DFT results

With RPBE//rev-vdW-DF2, we obtain for the elementary step Ru(PF3)5* → Ru(PF3)4* + PF3* on Ru(0001) at an I precoverage of 2.5 nm⁻² (cell cross-section 1.59 nm^2) (remark: the layer has a lower arrangement that the search missed; the search may have missed a lower arrangement of the layer; the saddle is mainly another motion than the bond's breaking; a reactant or product has no intact minimum; further bonds break past the saddle) a saddle-point energy with respect to the gaseous reactant of 2.17 eV.

With rev-vdW-DF2, we obtain for the reaction NH3* → NH2* + H* on Mo(110) precovered with 2.7 N(CH3)2 per nm² (1.12 nm² cell) (remark: this method missed its lab check on clean surfaces' barriers; any barrier to entering the layer is left out) a saddle-point energy with respect to the gaseous reactant of -0.30 eV.

Calculations on the reaction RhCp(CO)2* → Rh(cyclo[CCHCHCHCH])(CO)2* + H* on Rh(111) precovered with 1.3 (Cp) per nm² (cell cross-section 1.57 nm^2) with r2SCAN+rVV10//rev-vdW-DF2 (remark: the same calculation in rev-vdW-DF2 missed its lab check on clean surfaces' barriers; the barrier may be too high, as the path starts above the reactants' lowest state; the slab's lower magnetic state isn't used) yield a saddle-point energy with respect to the gaseous reactant of -3.16 eV.